- Y2Al [Pnma]: r2SCAN interband ε2 (0.5 eV) 45, interband ε2 (0.75 eV) 38, interband ε2 (1 eV) 36, interband ε2 (1.25 eV) 33, interband ε2 (1.5 eV) 22, interband ε2 (2 eV) 18
- Pt6ZnAl [P4/mmm]: r2SCAN interband ε2 (0.5 eV) 22, interband ε2 (0.75 eV) 27, interband ε2 (1 eV) 30, interband ε2 (1.25 eV) 27, interband ε2 (1.5 eV) 24, interband ε2 (2 eV) 29
- InSbSc2 [No. 119]: r2SCAN interband ε2 (0.5 eV) 17, interband ε2 (0.75 eV) 24, interband ε2 (1 eV) 23, interband ε2 (1.25 eV) 25, interband ε2 (1.5 eV) 25, interband ε2 (2 eV) 21
- Bi3GaZr5 [No. 193]: r2SCAN interband ε2 (3 eV) 15, interband ε2 (5 eV) 14
- AlIrTi [No. 194]: r2SCAN interband ε2 (0.5 eV) 79, interband ε2 (0.75 eV) 54, interband ε2 (1 eV) 45, interband ε2 (1.25 eV) 41, interband ε2 (1.5 eV) 30, interband ε2 (2 eV) 21
- CGaMoTi [No. 186]: r2SCAN interband ε2 (3 eV) 20, interband ε2 (5 eV) 15
- CoNi9Zn2 [No. 123]: r2SCAN interband ε2 (0.5 eV) 76, interband ε2 (0.75 eV) 95, interband ε2 (1 eV) 69, interband ε2 (1.25 eV) 40, interband ε2 (1.5 eV) 26, interband ε2 (2 eV) 21
- BaCa2Zn [P4mm]: r2SCAN interband ε2 (3 eV) 3.9, interband ε2 (5 eV) 3.3
- AuRhZn2 [No. 139]: r2SCAN interband ε2 (3 eV) 8.9, interband ε2 (5 eV) 7.5
- Ag3Al2Zn [No. 74]: r2SCAN interband ε2 (0.5 eV) 66, interband ε2 (0.75 eV) 38, interband ε2 (1 eV) 51, interband ε2 (1.25 eV) 38, interband ε2 (1.5 eV) 27, interband ε2 (2 eV) 17
- AlCaIrZn [No. 38]: r2SCAN interband ε2 (0.5 eV) 92, interband ε2 (0.75 eV) 60, interband ε2 (1 eV) 31, interband ε2 (1.25 eV) 24, interband ε2 (1.5 eV) 21, interband ε2 (2 eV) 17
- Ge3LaSc [No. 194]: r2SCAN interband ε2 (3 eV) 16, interband ε2 (5 eV) 8.7
- Ge8IrSc4 [No. 25]: r2SCAN interband ε2 (0.5 eV) 98, interband ε2 (0.75 eV) 69, interband ε2 (1 eV) 41, interband ε2 (1.25 eV) 27, interband ε2 (1.5 eV) 22, interband ε2 (2 eV) 20
- IrRh5S8 [No. 216]: r2SCAN interband ε2 (0.5 eV) 47, interband ε2 (0.75 eV) 22, interband ε2 (1 eV) 7.3, interband ε2 (1.25 eV) 4.6, interband ε2 (1.5 eV) 6.2, interband ε2 (2 eV) 19
- TiMnSn [P63/mmc]: r2SCAN interband ε2 (3 eV) 12, interband ε2 (5 eV) 8.1
- Au4Cu5 [No. 2]: r2SCAN interband ε2 (0.5 eV) 68, interband ε2 (0.75 eV) 20, interband ε2 (1 eV) 7.9, interband ε2 (1.25 eV) 4.0, interband ε2 (1.5 eV) 2.5, interband ε2 (2 eV) 8.1
- La4AgGa3 [P4/mmm]: r2SCAN interband ε2 (0.5 eV) 33, interband ε2 (0.75 eV) 41, interband ε2 (1 eV) 52, interband ε2 (1.25 eV) 44, interband ε2 (1.5 eV) 29, interband ε2 (2 eV) 21
- Y2Ga3Ge2 [C2/m]: r2SCAN interband ε2 (3 eV) 18, interband ε2 (5 eV) 7.9
- BaIn6Mg [No. 123]: r2SCAN interband ε2 (3 eV) 12, interband ε2 (5 eV) 3.0
- MoNi6Ta [No. 25]: r2SCAN interband ε2 (3 eV) 27, interband ε2 (5 eV) 9.6
- Sc6CO5 [C2/m]: r2SCAN interband ε2 (0.5 eV) 60, interband ε2 (0.75 eV) 27, interband ε2 (1 eV) 9.8, interband ε2 (1.25 eV) 4.7, interband ε2 (1.5 eV) 2.8, interband ε2 (2 eV) 1.4
- Al3CuPt [No. 11]: r2SCAN interband ε2 (0.5 eV) 54, interband ε2 (0.75 eV) 44, interband ε2 (1 eV) 31, interband ε2 (1.25 eV) 24, interband ε2 (1.5 eV) 21, interband ε2 (2 eV) 13
- Hf5Ir3 [P63/mcm]: r2SCAN interband ε2 (3 eV) 17, interband ε2 (5 eV) 10
- La2Ni2Cu3 [C2/m]: r2SCAN interband ε2 (3 eV) 13, interband ε2 (5 eV) 5.1
- Ba3Co4Si16 [No. 139]: r2SCAN interband ε2 (0.5 eV) 83, interband ε2 (0.75 eV) 72, interband ε2 (1 eV) 44, interband ε2 (1.25 eV) 23, interband ε2 (1.5 eV) 23, interband ε2 (2 eV) 20
- MgRh2Sn4 [No. 166]: r2SCAN interband ε2 (3 eV) 11, interband ε2 (5 eV) 8.1
- VRu2Ir6 [C2/m]: r2SCAN interband ε2 (3 eV) 24, interband ε2 (5 eV) 8.1
- CuGe4La2Pt [No. 38]: r2SCAN interband ε2 (0.5 eV) 74, interband ε2 (0.75 eV) 47, interband ε2 (1 eV) 36, interband ε2 (1.25 eV) 36, interband ε2 (1.5 eV) 22, interband ε2 (2 eV) 19
- Bi2Cu [No. 12]: r2SCAN+rVV10 interband ε2 (3 eV) 14, interband ε2 (5 eV) 6.1
- GaNiSc2 [No. 225]: r2SCAN interband ε2 (3 eV) 13, interband ε2 (5 eV) 8.6
- GaNb14W [No. 123]: r2SCAN interband ε2 (0.5 eV) 107, interband ε2 (0.75 eV) 75, interband ε2 (1 eV) 53, interband ε2 (1.25 eV) 39, interband ε2 (1.5 eV) 33, interband ε2 (2 eV) 22
- Ag2BaIn6 [No. 123]: r2SCAN interband ε2 (0.5 eV) 153, interband ε2 (0.75 eV) 66, interband ε2 (1 eV) 35, interband ε2 (1.25 eV) 32, interband ε2 (1.5 eV) 33, interband ε2 (2 eV) 22